Simulation summary

Calculations on InPbS3 (C2/m, No. 12) with r2SCAN+D3(BJ) yield a calculated E_gap of 0.00 eV.

Calculations on ordered In0.5Ga0.5P (R3m, No. 160) (ordering with R3m symmetry, 38% of pairs unlike) with PET-MAD-S 1.6+D3(BJ) (machine-learned potential) yield an atomic volume of 22.6 Å³/atom.

Calculations on B5P2AsSb2 (P1, No. 1) (ordering with P1 symmetry, 67% of pairs unlike) with AM05 (remark: doubtful: it includes the strain energy of another functional's geometry) yield an energy relative to the C2 ordering of 0.757 meV/atom.

With GGA-PBEsol, we obtain for PbGe5 (P21/m, No. 11) a ΔEf of 0.12 eV/atom.